We ran HSE06+SOC on free carriers (electrons) in Li4UO5 (No. 87) (remark: The electrons are so heavy that they may hop rather than move in bands, which the calculation assumes) and found that its Seebeck coefficient at 900 K (doping 1e+18 per cm³) is -900 μV/K, its Seebeck coefficient at 900 K (doping 1e+19 per cm³) is -702 μV/K, its Seebeck coefficient at 900 K (doping 1e+20 per cm³) is -503 μV/K and its Seebeck coefficient at 900 K (doping 1e+21 per cm³) is -306 μV/K.
We ran HSE06+SOC on electrons in LuScO3 (Pnma) and found that its Seebeck coefficient at 900 K (doping 1e+18 per cm³) is -845 μV/K, its Seebeck coefficient at 900 K (doping 1e+19 per cm³) is -647 μV/K, its Seebeck coefficient at 900 K (doping 1e+20 per cm³) is -449 μV/K and its Seebeck coefficient at 900 K (doping 1e+21 per cm³) is -256 μV/K.
We ran HSE06+SOC on holes in BaAgVS4 (P21/m) and found that its Seebeck coefficient at 900 K (doping 1e+18 per cm³) is 747 μV/K, its Seebeck coefficient at 900 K (doping 1e+19 per cm³) is 548 μV/K, its Seebeck coefficient at 900 K (doping 1e+20 per cm³) is 352 μV/K and its Seebeck coefficient at 900 K (doping 1e+21 per cm³) is 166 μV/K.
We ran HSE06+SOC on holes in KCN (Pmmn) and found that its Seebeck coefficient at 900 K (doping 1e+18 per cm³) is 823 μV/K, its Seebeck coefficient at 900 K (doping 1e+19 per cm³) is 624 μV/K, its Seebeck coefficient at 900 K (doping 1e+20 per cm³) is 427 μV/K and its Seebeck coefficient at 900 K (doping 1e+21 per cm³) is 235 μV/K.
When mobile holes (h⁺) in MgCd4S5 (No. 160) is calculated with r²SCAN+SOC, the Seebeck coefficient at 900 K (doping 1e+18 per cm³) is 717 μV/K, the Seebeck coefficient at 900 K (doping 1e+19 per cm³) is 519 μV/K, the Seebeck coefficient at 900 K (doping 1e+20 per cm³) is 324 μV/K and the Seebeck coefficient at 900 K (doping 1e+21 per cm³) is 158 μV/K.
We ran HSE06+SOC on mobile holes (h⁺) in MgZrPt2Sb2 (No. 122) and found that its Seebeck coefficient at 900 K (doping 1e+18 per cm³) is 204 μV/K, its Seebeck coefficient at 900 K (doping 1e+19 per cm³) is 338 μV/K, its Seebeck coefficient at 900 K (doping 1e+20 per cm³) is 193 μV/K and its Seebeck coefficient at 900 K (doping 1e+21 per cm³) is 78 μV/K.
When holes in ZnTa2O6 (P42/mnm) is calculated with HSE06+SOC, the Seebeck coefficient at 900 K (doping 1e+18 per cm³) is 755 μV/K, the Seebeck coefficient at 900 K (doping 1e+19 per cm³) is 557 μV/K, the Seebeck coefficient at 900 K (doping 1e+20 per cm³) is 362 μV/K and the Seebeck coefficient at 900 K (doping 1e+21 per cm³) is 187 μV/K.
We ran r²SCAN+SOC on free carriers (electrons) in LiB13C2 (No. 74) and found that its Seebeck coefficient at 900 K (doping 1e+18 per cm³) is -728 μV/K, its Seebeck coefficient at 900 K (doping 1e+19 per cm³) is -530 μV/K, its Seebeck coefficient at 900 K (doping 1e+20 per cm³) is -334 μV/K and its Seebeck coefficient at 900 K (doping 1e+21 per cm³) is -158 μV/K.
When electrons in WSeS (P-3m1) is calculated with HSE06+SOC, the Seebeck coefficient at 900 K (doping 1e+18 per cm³) is -543 μV/K, the Seebeck coefficient at 900 K (doping 1e+19 per cm³) is -401 μV/K, the Seebeck coefficient at 900 K (doping 1e+20 per cm³) is -208 μV/K and the Seebeck coefficient at 900 K (doping 1e+21 per cm³) is -80 μV/K.
We ran r²SCAN+SOC on free carriers (electrons) in Hf2ON2 (No. 139) and found that its Seebeck coefficient at 900 K (doping 1e+18 per cm³) is -600 μV/K, its Seebeck coefficient at 900 K (doping 1e+19 per cm³) is -402 μV/K, its Seebeck coefficient at 900 K (doping 1e+20 per cm³) is -205 μV/K and its Seebeck coefficient at 900 K (doping 1e+21 per cm³) is -44 μV/K.
When electrons in Bi2OS2 (P4/nmm) is calculated with HSE06+SOC, the Seebeck coefficient at 900 K (doping 1e+18 per cm³) is -156 μV/K, the Seebeck coefficient at 900 K (doping 1e+19 per cm³) is -344 μV/K, the Seebeck coefficient at 900 K (doping 1e+20 per cm³) is -182 μV/K and the Seebeck coefficient at 900 K (doping 1e+21 per cm³) is -61 μV/K.
We ran r²SCAN+SOC on free carriers (electrons) in SmN (No. 225) (remark: The undoped crystal's own electrons and holes change the coefficient by 10 μV/K or more up to 10¹⁸ per cm³ at 300 K, up to 10¹⁹ at 600 K and up to 10²⁰ at 900 K, and the second set's often at heavier doping and lower temperature too. Those values hang on the gap, and on giving electrons and holes the same relaxation time. r2SCAN usually makes a gap too narrow. In the DFT code and without spin-orbit coupling, HSE06 gives these bands a gap of 0.65 eV) and found that its Seebeck coefficient at 900 K (doping 1e+18 per cm³) is -61 μV/K, its Seebeck coefficient at 900 K (doping 1e+19 per cm³) is -85 μV/K and its Seebeck coefficient at 900 K (doping 1e+20 per cm³) is -143 μV/K.
When mobile holes (h⁺) in Ca2CdP2 (No. 36) is calculated with HSE06+SOC, the Seebeck coefficient at 900 K (doping 1e+18 per cm³) is 653 μV/K, the Seebeck coefficient at 900 K (doping 1e+19 per cm³) is 456 μV/K, the Seebeck coefficient at 900 K (doping 1e+20 per cm³) is 272 μV/K and the Seebeck coefficient at 900 K (doping 1e+21 per cm³) is 128 μV/K.
When holes in Sr3Al2As4 (C2/c) is calculated with HSE06+SOC, the Seebeck coefficient at 900 K (doping 1e+18 per cm³) is 548 μV/K, the Seebeck coefficient at 900 K (doping 1e+19 per cm³) is 352 μV/K, the Seebeck coefficient at 900 K (doping 1e+20 per cm³) is 172 μV/K and the Seebeck coefficient at 900 K (doping 1e+21 per cm³) is 56 μV/K.
When free carriers (electrons) in GaAl2N3 (No. 8) is calculated with r²SCAN+SOC, the Seebeck coefficient at 900 K (doping 1e+18 per cm³) is -472 μV/K, the Seebeck coefficient at 900 K (doping 1e+19 per cm³) is -278 μV/K and the Seebeck coefficient at 900 K (doping 1e+20 per cm³) is -111 μV/K.
We ran r²SCAN+SOC on free carriers (electrons) in CuPSe4 (No. 15) (remark: The undoped crystal's own electrons and holes change the coefficient by 10 μV/K or more up to 10¹⁸ per cm³ at 600 K and up to 10¹⁹ at 900 K, and the second set's often at heavier doping and lower temperature too. Those values hang on the gap, and on giving electrons and holes the same relaxation time. r2SCAN usually makes a gap too narrow. HSE06 gives these bands a gap of 1.24 eV) and found that its Seebeck coefficient at 900 K (doping 1e+18 per cm³) is -274 μV/K, its Seebeck coefficient at 900 K (doping 1e+19 per cm³) is -380 μV/K, its Seebeck coefficient at 900 K (doping 1e+20 per cm³) is -336 μV/K and its Seebeck coefficient at 900 K (doping 1e+21 per cm³) is -146 μV/K.
When free carriers (electrons) in LiLaGe2 (No. 62) is calculated with r²SCAN+SOC (remark: The undoped crystal's own electrons and holes change the coefficient by 10 μV/K or more up to 10²¹ per cm³ at 300 K, up to 10²¹ at 600 K and up to 10²¹ at 900 K, and the second set's often at heavier doping and lower temperature too. Those values, of which some even have their sign reversed, hang on the overlap, and on giving electrons and holes the same relaxation time. r2SCAN can close a real gap. HSE06 gives these bands no gap), the Seebeck coefficient at 900 K (doping 1e+18 per cm³) is -5 μV/K, the Seebeck coefficient at 900 K (doping 1e+19 per cm³) is -5 μV/K, the Seebeck coefficient at 900 K (doping 1e+20 per cm³) is -6 μV/K and the Seebeck coefficient at 900 K (doping 1e+21 per cm³) is -17 μV/K.
We ran r²SCAN+SOC on free carriers (electrons) in BaBeSiO4 (No. 8) and found that its Seebeck coefficient at 900 K (doping 1e+18 per cm³) is -552 μV/K, its Seebeck coefficient at 900 K (doping 1e+19 per cm³) is -355 μV/K and its Seebeck coefficient at 900 K (doping 1e+20 per cm³) is -170 μV/K.
When mobile holes (h⁺) in Ba3Sb2P (No. 189) is calculated with r²SCAN+SOC (remark: The undoped crystal's own electrons and holes change the coefficient by 10 μV/K or more up to 10¹⁹ per cm³ at 600 K and up to 10²⁰ at 900 K, and the second set's often at heavier doping and lower temperature too. Those values, of which some even have their sign reversed, hang on the gap, and on giving electrons and holes the same relaxation time. r2SCAN usually makes a gap too narrow. HSE06 gives these bands a gap of 0.62 eV), the Seebeck coefficient at 900 K (doping 1e+18 per cm³) is -269 μV/K, the Seebeck coefficient at 900 K (doping 1e+19 per cm³) is -145 μV/K, the Seebeck coefficient at 900 K (doping 1e+20 per cm³) is 194 μV/K and the Seebeck coefficient at 900 K (doping 1e+21 per cm³) is 81 μV/K.
When free carriers (electrons) in CaMg3Si4O12 (No. 5) is calculated with r²SCAN+SOC, the Seebeck coefficient at 900 K (doping 1e+18 per cm³) is -539 μV/K, the Seebeck coefficient at 900 K (doping 1e+19 per cm³) is -343 μV/K and the Seebeck coefficient at 900 K (doping 1e+20 per cm³) is -160 μV/K.
We ran HSE06+SOC on mobile holes (h⁺) in ZrBr (No. 166) and found that its Seebeck coefficient at 900 K (doping 1e+18 per cm³) is -1 μV/K, its Seebeck coefficient at 900 K (doping 1e+19 per cm³) is 3 μV/K, its Seebeck coefficient at 900 K (doping 1e+20 per cm³) is 35 μV/K and its Seebeck coefficient at 900 K (doping 1e+21 per cm³) is 44 μV/K.
We ran r²SCAN+SOC on holes in YCuZnAs2 (P3m1) (remark: The undoped crystal's own electrons and holes change the coefficient by 10 μV/K or more up to 10¹⁸ per cm³ at 300 K, up to 10¹⁹ at 600 K and up to 10²⁰ at 900 K, and the second set's often at heavier doping and lower temperature too. Those values hang on the gap, and on giving electrons and holes the same relaxation time. r2SCAN usually makes a gap too narrow. HSE06 gives these bands a gap of 0.37 eV) and found that its Seebeck coefficient at 900 K (doping 1e+18 per cm³) is 9 μV/K, its Seebeck coefficient at 900 K (doping 1e+19 per cm³) is 43 μV/K and its Seebeck coefficient at 900 K (doping 1e+20 per cm³) is 158 μV/K.
When mobile holes (h⁺) in BaSb2Xe5F22 (No. 69) is calculated with r²SCAN+SOC (remark: The holes are so heavy that they may hop rather than move in bands, which the calculation assumes), the Seebeck coefficient at 900 K (doping 1e+18 per cm³) is 709 μV/K, the Seebeck coefficient at 900 K (doping 1e+19 per cm³) is 511 μV/K, the Seebeck coefficient at 900 K (doping 1e+20 per cm³) is 311 μV/K and the Seebeck coefficient at 900 K (doping 1e+21 per cm³) is 94 μV/K.
When holes in SrSnS2 (P21/c) is calculated with r²SCAN+SOC, the Seebeck coefficient at 900 K (doping 1e+18 per cm³) is 585 μV/K, the Seebeck coefficient at 900 K (doping 1e+19 per cm³) is 389 μV/K, the Seebeck coefficient at 900 K (doping 1e+20 per cm³) is 210 μV/K and the Seebeck coefficient at 900 K (doping 1e+21 per cm³) is 93 μV/K.
When electrons in Ru2Si3 (Pbcn) is calculated with HSE06+SOC, the Seebeck coefficient at 900 K (doping 1e+18 per cm³) is -652 μV/K, the Seebeck coefficient at 900 K (doping 1e+19 per cm³) is -501 μV/K, the Seebeck coefficient at 900 K (doping 1e+20 per cm³) is -304 μV/K and the Seebeck coefficient at 900 K (doping 1e+21 per cm³) is -122 μV/K.
When free carriers (electrons) in ScIr3Si7 (No. 167) is calculated with r²SCAN+SOC (remark: The undoped crystal's own electrons and holes change the coefficient by 10 μV/K or more up to 10²⁰ per cm³ at 300 K, up to 10²¹ at 600 K and up to 10²¹ at 900 K, and the second set's often at heavier doping and lower temperature too. Those values hang on the overlap, and on giving electrons and holes the same relaxation time. HSE06 gives these bands no gap), the Seebeck coefficient at 900 K (doping 1e+18 per cm³) is -19 μV/K, the Seebeck coefficient at 900 K (doping 1e+19 per cm³) is -21 μV/K, the Seebeck coefficient at 900 K (doping 1e+20 per cm³) is -40 μV/K and the Seebeck coefficient at 900 K (doping 1e+21 per cm³) is -76 μV/K.
When holes in La3AsS6 (Cmc21) is calculated with r²SCAN+SOC, the Seebeck coefficient at 900 K (doping 1e+18 per cm³) is 724 μV/K, the Seebeck coefficient at 900 K (doping 1e+19 per cm³) is 526 μV/K, the Seebeck coefficient at 900 K (doping 1e+20 per cm³) is 327 μV/K and the Seebeck coefficient at 900 K (doping 1e+21 per cm³) is 130 μV/K.
We ran HSE06+SOC on free carriers (electrons) in AgGaSeS (No. 24) and found that its Seebeck coefficient at 900 K (doping 1e+18 per cm³) is -405 μV/K, its Seebeck coefficient at 900 K (doping 1e+19 per cm³) is -216 μV/K and its Seebeck coefficient at 900 K (doping 1e+20 per cm³) is -77 μV/K.
When electrons in Li2IrIn (F-43m) is calculated with r²SCAN+SOC (remark: The undoped crystal's own electrons and holes change the coefficient by 10 μV/K or more up to 10²¹ per cm³ at 300 K, up to 10²¹ at 600 K and up to 10²¹ at 900 K, and the second set's often at heavier doping and lower temperature too. Those values hang on the overlap, and on giving electrons and holes the same relaxation time. HSE06 gives these bands no gap), the Seebeck coefficient at 900 K (doping 1e+18 per cm³) is -15 μV/K, the Seebeck coefficient at 900 K (doping 1e+19 per cm³) is -15 μV/K, the Seebeck coefficient at 900 K (doping 1e+20 per cm³) is -15 μV/K and the Seebeck coefficient at 900 K (doping 1e+21 per cm³) is -14 μV/K.
We ran r²SCAN+SOC on mobile holes (h⁺) in SrCaSn (No. 62) (remark: The undoped crystal's own electrons and holes change the coefficient by 10 μV/K or more up to 10¹⁸ per cm³ at 600 K and up to 10¹⁹ at 900 K, and the second set's often at heavier doping and lower temperature too. Those values, of which some even have their sign reversed, hang on the gap, and on giving electrons and holes the same relaxation time. r2SCAN usually makes a gap too narrow. HSE06 gives these bands a gap of 0.64 eV) and found that its Seebeck coefficient at 900 K (doping 1e+18 per cm³) is -175 μV/K, its Seebeck coefficient at 900 K (doping 1e+19 per cm³) is 249 μV/K, its Seebeck coefficient at 900 K (doping 1e+20 per cm³) is 264 μV/K and its Seebeck coefficient at 900 K (doping 1e+21 per cm³) is 118 μV/K.
When free carriers (electrons) in RbLaS2 (No. 166) is calculated with r²SCAN+SOC, the Seebeck coefficient at 900 K (doping 1e+18 per cm³) is -698 μV/K, the Seebeck coefficient at 900 K (doping 1e+19 per cm³) is -500 μV/K, the Seebeck coefficient at 900 K (doping 1e+20 per cm³) is -304 μV/K and the Seebeck coefficient at 900 K (doping 1e+21 per cm³) is -127 μV/K.
When free carriers (electrons) in Ge5Te4Se (No. 12) is calculated with r²SCAN+SOC (remark: The undoped crystal's own electrons and holes change the coefficient by 10 μV/K or more up to 10¹⁸ per cm³ at 300 K, up to 10¹⁹ at 600 K and up to 10²⁰ at 900 K, and the second set's often at heavier doping and lower temperature too. Those values, of which some even have their sign reversed, hang on the gap, and on giving electrons and holes the same relaxation time. r2SCAN usually makes a gap too narrow. HSE06 gives these bands a gap of 0.28 eV), the Seebeck coefficient at 900 K (doping 1e+18 per cm³) is 50 μV/K, the Seebeck coefficient at 900 K (doping 1e+19 per cm³) is 15 μV/K, the Seebeck coefficient at 900 K (doping 1e+20 per cm³) is -200 μV/K and the Seebeck coefficient at 900 K (doping 1e+21 per cm³) is -145 μV/K.